Sn$_{5}$Si$_{3}$Ge$_{2}$ (R3m, no. 160) was studied in DFT (r2SCAN) (remark: doubtful: it includes the strain energy of another functional's geometry), where its energy of mixing ΔE$_{mix}$ (reference states: SnGe and SnSi, both in space group R3m) equals 8.473 meV atom⁻¹.